* Al$_{3}$Ni [C2/m], uniaxial strain ε = -1% along [100]: MEAM (force field) (remark: doubtful: it relaxed to a cell whose proportions differ from the given one's by over 8%) energy relative to the unstrained structure 0.469 meV atom⁻¹, uniaxial stress (+ tensile, − compressive) 1.060 GPa
* Hg$_{4}$Mg$_{2}$Se$_{5}$S [Cm], +1.5% (100) biaxial strain, out-of-plane dimension fixed: BEEF-vdW energy relative to the unstrained structure 3.583 meV atom⁻¹, average in-plane stress (σ$_{xx}$ + σ$_{yy}$)/2 (tensile > 0) 1.278 GPa
* TiSrO$_{3}$ [R-3], +3% (10-10) biaxial strain, out-of-plane dimension fixed: rigid-ion Morse (force field) energy relative to the unstrained structure 19.35 meV atom⁻¹, average in-plane stress (σ$_{xx}$ + σ$_{yy}$)/2 (tensile > 0) 6.965 GPa
* CdZn2HgSeTe3 [Cm], -1% biaxial strain in the (001) plane: PBEsol energy relative to the unstrained structure 0.970 meV atom⁻¹, average in-plane stress (σ$_{xx}$ + σ$_{yy}$)/2 (tensile > 0) -0.532 GPa
* TiHfN$_{2}$O [I4mm], -1.6% biaxial strain parallel to (110): PBEsol energy relative to the unstrained structure 9.773 meV atom⁻¹, average in-plane stress (σ$_{xx}$ + σ$_{yy}$)/2 (tensile > 0) -6.260 GPa
* AlFe$_{4}$VSi$_{2}$ [R-3m], -0.75% biaxial strain parallel to (10-10): r2SCAN energy relative to the unstrained structure 2.122 meV atom⁻¹, average in-plane stress (σ$_{xx}$ + σ$_{yy}$)/2 (tensile > 0) -4.306 GPa
* Hg$_{2}$LiBSe$_{4}$ [I-4], +1.5% biaxial strain parallel to (001): PET-MAD-S 1.6 (machine-learned potential) energy relative to the unstrained structure 2.240 meV atom⁻¹, average in-plane stress (σ$_{xx}$ + σ$_{yy}$)/2 (tensile > 0) 1.027 GPa
* AuCl [I4$_{1}$/amd], -1.5% biaxial strain parallel to (001): PBEsol energy relative to the unstrained structure 1.021 meV atom⁻¹, average in-plane stress (σ$_{xx}$ + σ$_{yy}$)/2 (tensile > 0) -0.375 GPa
* Al$_{2}$GeS [I-42d], -1.5% biaxial strain parallel to (110): SevenNet-l3i5 (machine-learned potential) energy relative to the unstrained structure 2.917 meV atom⁻¹, average in-plane stress (σ$_{xx}$ + σ$_{yy}$)/2 (tensile > 0) -1.359 GPa
* LiScSn2O6 [R3], +1.2% uniaxial strain along [0001]: PET-OMat-S (machine-learned potential) energy relative to the unstrained structure 0.948 meV atom⁻¹, uniaxial stress (+ tensile, − compressive) 2.103 GPa
* SrPb3S4 [R-3m], -1% uniaxial strain along [1-100]: PBEsol energy relative to the unstrained structure 0.516 meV atom⁻¹, uniaxial stress (+ tensile, − compressive) -0.631 GPa
* Sc$_{2}$Cu$_{2}$STe$_{3}$ [C2], +1.5% biaxial strain parallel to (100): optPBE-vdW energy relative to the unstrained structure 2.529 meV atom⁻¹, average in-plane stress (σ$_{xx}$ + σ$_{yy}$)/2 (tensile > 0) 1.167 GPa